Sc2TiInC (space group P4/mmm); r2SCAN; absorption of a small sphere in water (400 to 700 nm) 12 μm²/μm³; absorption of a small sphere in water (700 to 1350 nm) 3.1 μm²/μm³
Na3La3SnS8 (space group R-3m); r2SCAN+rVV10; quadrupole coupling size (La) 49.4 MHz; highest NQR line (La) 10.6 MHz; field gradient Vzz (Sn) -1.21 ×10²¹ V/m²; field gradient's asymmetry (Sn) 0.00